DFT results

We ran PBEsol+DMFT on MnFe3 (Pm-3m) and found that its largest lasting moment of a d shell in the paramagnet is 3.017 μB and its largest instantaneous moment of a d shell is 3.365 μB.
When Ti2Co2Al (Immm) is calculated with PBEsol+DMFT, the largest lasting moment of a d shell in the paramagnet is 0.122 μB, the largest instantaneous moment of a d shell is 1.622 μB and the mass enhancement of the quasiparticles is 1.228.
We ran PBEsol+DMFT on Ta2Nb2CN (P3m1) and found that its largest lasting moment of a d shell in the paramagnet is 0.085 μB, its largest instantaneous moment of a d shell is 1.690 μB and its mass enhancement of the quasiparticles is 1.052.
When Rb2AgRhF6 (Fm-3m) is calculated with PBEsol+DMFT, the largest lasting moment of a d shell in the paramagnet is 0.017 μB and the largest instantaneous moment of a d shell is 0.824 μB.
When MnS2 (R-3m) is calculated with PBEsol+DMFT, the largest lasting moment of a d shell in the paramagnet is 2.917 μB and the largest instantaneous moment of a d shell is 3.186 μB.
When CrGa2S4 (P-3m1) (+1.5% biaxial strain in the (0001) plane, other dimensions held) is calculated with PBEsol+DMFT, the largest lasting moment of a d shell in the paramagnet is 3.905 μB and the largest instantaneous moment of a d shell is 4.025 μB.
When MgHfFe4 (F-43m) is calculated with PBEsol+DMFT, the largest lasting moment of a d shell in the paramagnet is 1.243 μB, the largest instantaneous moment of a d shell is 2.115 μB and the mass enhancement of the quasiparticles is 2.918.
We ran PBEsol+DMFT on LaMnNbO6 (P312) and found that its largest lasting moment of a d shell in the paramagnet is 2.945 μB and its largest instantaneous moment of a d shell is 3.147 μB.
We ran PBEsol+DMFT on VMnAl2 (F-43m) and found that its largest lasting moment of a d shell in the paramagnet is 0.078 μB and its largest instantaneous moment of a d shell is 1.947 μB.
We ran PBEsol+DMFT on LaY3Co4 (Imm2) and found that its largest lasting moment of a d shell in the paramagnet is 0.489 μB, its largest instantaneous moment of a d shell is 1.488 μB and its mass enhancement of the quasiparticles is 1.857.
We ran PBEsol+DMFT on In2MnZnF6 (Fm-3m) and found that its largest lasting moment of a d shell in the paramagnet is 4.912 μB and its largest instantaneous moment of a d shell is 4.921 μB.
We ran PBEsol+DMFT on HfTi2IrAu2Al3 (Amm2) and found that its largest lasting moment of a d shell in the paramagnet is 0.196 μB, its largest instantaneous moment of a d shell is 1.610 μB and its mass enhancement of the quasiparticles is 1.135.